Calculated properties

Formula; Space group; Case; Theory; Remark; Result
CsCl-type CaPd; Pm-3m; (110) surface, 14.7 Å film; vdW-DF-cx; -; vacuum work function 3.19 eV
BaZnO2; Pna21; -; HSE06; -; enthalpy of formation -2.04 eV/atom
V2Al3; C2/m; -; PBEsol; -; "arithmetic mean of the Voigt and Reuss shear moduli 89.76 GPa; Young's modulus E in the Hill approximation 220.8 GPa; ν_H 0.230"
In2AlPSb2; P3m1; Hg-for-In substitution (HgIn) (site 3 of 4), 1/16 substitution; LDA; doubtful: the moment doesn't fit the electron count, so bands are partly filled on this k-mesh; "total spin magnetic moment of the cell 0.612 μ_B; largest on-site spin moment 0.120 μ_B"
low-cristobalite AlPO4; C2221; (110) surface, 10.2 Å film; LDA; -; ionization potential 8.34 eV
GeBi2S4; R-3m; sheet, 2L; LDA; -; CBM effective mass 0.15 mₑ
CaFeNiAs2; I-4m2; (100) surface, 6.0 Å thin film; PBEsol; not the ground state; specific surface energy 1.32 J/m2
TiAgIn; -; (11-20) film, approximately 9 Å thick, with Hg on the outermost Ag sites; HSE12s; -; DOS within ~0.2 eV of E_F 0.702 states/eV per atom
RuIr2Co; -; (100) film, film thickness ca. 8 Å, Miller indices {110} in the underlying tetragonal lattice, Pt substitution at the outermost Ru positions; PBEsol+DMFT; -; "long-time d-shell moment in the paramagnet (maximum over sites) 0.828 μ_B; highest instantaneous on-site magnetic moment of the d electrons 1.676 μ_B; m*/m_band 1.408"
RbPS3; Immm; -; PBEsol; -; volume 27.1 Å³/atom
CaAg4P2; P42/mnm; -; HSE06; -; theoretical band-gap energy 0.00 eV
Zr2CoGa; P21/m; (010) surface, 7.5 Å film; r²SCAN; -; vacuum work function 3.89 eV
SrMg2AuGa; I4mm; (100) surface, 4.4 Å thin film; r²SCAN; -; vacuum work function 2.91 eV
ZnAl2O4 spinel; Fd-3m; Sn substituting for Zn, 1 in 8; DD-RSH-CAM; doubtful; theoretical largest gap near E_F 4.124 eV
Bi2Sb2Se3Te3; C2/m; neutral F at an interstitial site (F_i), 30-atom cell, chemical potentials of the pure elements; SevenNet-l3i5 (machine-learned potential); doubtful: it includes the strain energy of another functional's geometry; formation energy E_f -2.12 eV
Ag2CuAl4; Imm2; (010) surface, 9.6 Å film; LDA; -; vacuum work function 4.32 eV
LaYAgAl; F-43m; -; PBEsol; -; volume 25.2 Å³/atom
Cd5STe4; Cm; -; r²SCAN; -; "a-axis lattice constant 7.869 Å; length of lattice vector b 4.543 Å; c-axis lattice parameter 18.74 Å"
Mg2CdY3Au2Ag; Amm2; -; rMS-RPBEl; -; volume 23.0 Å³/atom
Cr3W4CN6; P3m1; vanadium-for-W substitution (site 3 of 4), 25% V-doped; SOGGA; -; DOS within ~0.4 eV of E_F 0.576 states/eV per atom
NaNiO2; P21/c; (010) surface, 6.0 Å film; r²SCAN; -; "mean NN distance 1.979 Å; film thickness (nucleus to nucleus) 4.837 Å; shortest nearest-neighbor distance 1.867 Å"
InCrBF6; P1; -; PBEsol; doubtful; "length of lattice vector b 5.700 Å; c-axis lattice parameter 5.762 Å"
Cd3HgSeS3; Amm2; -; MS2; -; enthalpy of formation -0.49 eV/atom
Hf2Pt3S7Se3; -; sheet; BEEF-vdW; doubtful; E_vac − E_CBM 4.93 eV
Y2CS; R-3m; -; PBEsol0; -; "theoretical largest gap near E_F 1.003 eV; theoretical energy gap between occupied and unoccupied states 1.003 eV"
NbFe2In; Fm-3m; (110) surface, 6.4 Å thin film; r²SCAN; -; "mean NN distance 2.613 Å; film thickness (nucleus to nucleus) 4.988 Å; shortest nearest-neighbor distance 2.582 Å"
Zr2Sn2S3Se5; P3m1; neutral Sn on the S site (SnS) (site 3 of 3), 36-atom cell, chemical potentials of the pure elements; r²SCAN; doubtful: it includes the strain energy of another functional's geometry; formation energy E_f 4.20 eV
BaAuZnIn; R3m; -; r²SCAN; -; "a-axis lattice constant 4.584 Å; c-axis lattice parameter 18.35 Å"
In6Ga2As4SbP3; Fmm2; -; r²SCAN; -; CBM effective mass 0.03 mₑ
ordered Zr0.8Ti0.2In; P4/mmm; -; PBEsol; -; enthalpy of formation -0.35 eV/atom
Ta2W3C5; P-6m2; -; PBEsol; -; "elastic stiffness c33 902.5 GPa; elastic stiffness c44 206.1 GPa; ν_H 0.244"
YPt2Cu; I4/mmm; Lu substituting for Y, 1 in 8; r²SCAN; -; "a-axis lattice constant 4.132 Å; c-axis lattice parameter 7.893 Å; mean distance between the dopant and its 12 nearest neighbours 2.854 Å; per-atom volume change ΔV/V_0 -0.451 %"